Calculated properties

r²SCAN+rVV10 gives a free-standing (1̄11) slab of monoclinic (P21/c) ZrO₂ with 6 cation layers (bare, doped with 2 Dy for Zr and 1 O vacancy per 44 Å² cell, dopants in the outermost cation layer) (remark: this method missed its lab check) a segregation energy from the film's middle (negative if favorable) of -0.974 eV per Dy.